Crystal; Symmetry; Case; Functional; Remark; Result
K₂Te₂S; Cc; -; r2SCAN+rVV10; -; "density 3.68 g/cm³; cohesive energy 2.86 eV/atom"
CdBrCl; Pna21; interstitial H; the study of a defect in DD-RSH-CAM (on r2SCAN+rVV10's structures); -; "defect's donor level by DD-RSH-CAM, below the conduction-band bottom 0.33 eV; defect's acceptor level by DD-RSH-CAM, above the valence-band top 4.15 eV; defect's deepest level by DD-RSH-CAM, from the nearer band edge 0.33 eV"
La₂Co; I4/mcm; -; DFT (r2SCAN); -; "largest atomic moment 1.44 μB; magnetisation 0.00 T; size of the spin polarisation at Fermi level 0.0 %; lead of parallel spins over the best other order -90 meV per magnetic atom"
PbZr₃Si₄O₁₆; P4̄m2; -; r2SCAN+rVV10; without LO-TO splitting; top optical phonon 1050 cm-1
CuCdI3; P3m1; -; optB86b-vdW; -; net moment 0.0 μB/atom
SrTi₂Al₂₀; Fd3̄m; -; DFT (r2SCAN); -; energy of formation -0.2 eV/atom
ZrSn2O6; Pnnm; -; DFT (r2SCAN); -; net moment 0.0 μB/atom
Na4BaO3; C2/m; element: Na, temperature: 600, vacancies: 2; PET-MAD corrected by r2SCAN, by classical dynamics; -; "log10 of Na's tracer diffusion coefficient (or its upper limit) at 600 K with 2% of its sites empty, in dynamics under a potential corrected by DFT -5.64 cm²/s; log ionic conductivity of Na (or its upper limit) at 600 K with 2% of its sites empty -0.07 log₁₀ of S/cm; activation energy of Na's diffusion with 2% of its sites empty, in dynamics under a potential corrected by DFT 0.24 eV"
Si: silicon with 2 B and 1 F added, and 1 Si removed, in charge state −1, structure dcbb18; -; -; PBEsol; -; energy from the start -0.54 eV
HfO2: monoclinic HfO2 with 1 C and 1 F added, and 3 O removed, in charge state −1, structure e08188; -; -; PBEsol; -; energy from the start -0.60 eV
Ca₄Rh₃H₁₂; Im3̄m; (211)-oriented surface; r2SCAN+rVV10; -; surface energy 1.2 J/m2
CH₂-bridged dimer H₂N–Si(CH₂)–CH₂–Si–H with +1.5% applied strain; -; -; DFT (PBE); -; "strain and crowding energy 1.50 eV per dimer; ionisation energy 3.78 eV"